WAs2 [C2/m], Te at the As position (TeAs) (6-fold site), 1 out of 24 by OFR2 => D(E) averaged from about 0.4 eV below to about 0.4 eV above E_F 0.426 states/eV per atom
Al3Ni4Hf [P4/mmm], neutral Al on the Hf site (AlHf), 32-atom host supercell, chemical potentials taken from the elemental phases by HSE06 (remark: doubtful: it includes the strain energy of another functional's geometry) => formation energy -0.33 eV
Co2NiPt3Cu8 [C2] by r²SCAN => D(E) averaged from about 0.4 eV below to about 0.4 eV above E_F 0.589 states/eV per atom, degree of spin polarisation around E_F -36.93 %, highest spin magnetic moment among all atomic sites 2.018 Bohr magnetons
KRb2As (0001) surface [P63/mmc], 10.7 Å thin film by HSE12s => calculated minimum vertical band gap 0.602 eV
Pt2Ti2S5O3 [Cm] by mBEEF (remark: doubtful: it includes the strain energy of another functional's geometry) => formation energy from the elements -1.12 eV/atom
paratellurite (TeO2), Cr at the Te position (CrTe), 1 out of 8 by RS-DDH => calculated largest spacing between adjacent energy levels near the Fermi level 3.148 eV, total magnetic moment per cell 2 Bohr magnetons, highest spin magnetic moment among all atomic sites 1.588 Bohr magnetons [lab value: undoped TeO2 (α, P41212): optical gap 3.75 eV]
SrPd2Zn [C2/m], neutral Zn-on-Pd antisite, 36-atom cell, from the pure elements by rev-vdW-DF2 (remark: doubtful: it includes the strain energy of another functional's geometry) => formation energy 0.68 eV
Zr3HfC2N2 [Pmm2], Ti at the Zr position (TiZr) (site 3 of 3), 1 out of 12 by PBEsol => substitution energy 0.37 eV
YCaS2 (110) surface [P4/mmm], 8.3 Å thin film by r²SCAN (remark: doubtful) => electron work function 1.97 eV
Y4SiAs2Se [I-4m2] by SOGGA => calculated electronic band gap 0.00 eV
Al2GaN2P [P3m1], C at the N position (CN) (site 1 of 4), 25% C doping by OFR2 => D(E) averaged from about 0.4 eV below to about 0.4 eV above E_F 0.141 states/eV per atom
AlNi3Y2Si4 [P-4m2], neutral missing Si atom (VSi) (site 1 of 3), cell size N_atoms = 30 by r²SCAN => mean radial shift ⟨Δr⟩ of the defect's first neighbours (negative if inward) -0.085 Å, largest host-atom relaxation distance 0.093 Å